Calculations on cubic Ca4Pt (space group Pm-3m) with r²SCAN yield a nearest neighbours (Ca–Pt) of 2.83 Å and a nearest neighbours (Ca–Ca) of 4.00 Å.

With r2SCAN+rVV10, we obtain for Y2CdCl8 (space group C2/m) a nearest neighbours (Cd–Cl) of 2.59 Å and a nearest neighbours (Y–Cl) of 2.63 Å.

With r²SCAN, we obtain for monoclinic CdO6Pb2Ru (space group P21/c) a site moments (Ru) of 1.21 μB.

Calculations on triclinic EuFeO7P2 (space group P-1) with r2SCAN+U yield a mean Bader charge (Eu) of 1.71 e, a mean Bader charge (Fe) of 1.53 e, a mean Bader charge (P) of 3.87 e and a mean Bader charge (O) of -1.57 e.

With r²SCAN, we obtain for V4CrFe (space group C2/m) a log moment slope with log volume of 9.74 and a hydrostatic bulk modulus of 137 GPa.

Calculations on monoclinic Ca2InO6Ru (space group P21/c) with r²SCAN yield a volume of 12.1 Å³ per atom.

With r²SCAN, we obtain for CaPtZn2 (space group Pnma) a plasma frequency of 3.68 eV, a rms Fermi velocity of 4.77 ×10⁵ m/s, a resistivity times mean free path of 18.8 ×10⁻¹⁶ Ω m², a lowest plasma frequency of 3.00 eV, a highest plasma frequency of 4.52 eV and a resistivity times mean free path along best axis of 13.1 ×10⁻¹⁶ Ω m².

With r2SCAN+rVV10, we obtain for monoclinic Bi2La4N2Sb (space group C2/m) a reflectance (450 nm) of 36 %, a reflectance (550 nm) of 43 %, a reflectance (633 nm) of 42 % and a reflectance (650 nm) of 42 %.

With r²SCAN, we obtain for tetragonal Mn3Ni12Ta (space group P4/mmm) a mean Bader charge (Ta) of 1.36 e, a mean Bader charge (Mn) of 0.69 e and a mean Bader charge (Ni) of -0.28 e.

Calculations on trigonal CmCu2P2 (space group P-3m1) with r²SCAN yield a formation energy of -0.77 eV per atom.

With r²SCAN, we obtain for cubic AgF6RhTl2 (space group Fm-3m) a mean Bader charge (Tl) of 0.90 e, a mean Bader charge (Ag) of 0.87 e, a mean Bader charge (Rh) of 1.61 e and a mean Bader charge (F) of -0.71 e.

With r²SCAN, we obtain for tetragonal AsSc2Se (space group P4/mmm) an interband ε2 (3 eV) of 8.4 and an interband ε2 (5 eV) of 9.3.

Calculations on monoclinic CeK2S4U (space group P2/m) with r2SCAN+rVV10 yield an electrons per atom (filled shells, U 5f) of 3.1, a band centre from the Fermi level (filled shells, U 5f) of -0.60 eV, an electrons per atom (filled shells, S 3p) of 4.8 and a band centre from the Fermi level (filled shells, S 3p) of -3.78 eV.

Calculations on triclinic C11H10ClCuN3O2 (space group P-1) with r2SCAN+rVV10 shifted to the HSE06 gap yield a refractive index at long wavelengths of 1.81, an electronic permittivity of 3.26, a refractive index at 589 nm of 1.85, a birefringence at long wavelengths of 0.444, a birefringence at 589 nm of 0.496 and a Abbe number of 23.

Calculations on cubic AlCuPdTi (space group F-43m) with HSE yield a theoretical band gap of 0.00 eV.

Calculations on monoclinic Ba2Ga2Sn3 (space group C2/m) with r²SCAN yield an interband ε2 (3 eV) of 14 and an interband ε2 (5 eV) of 6.2.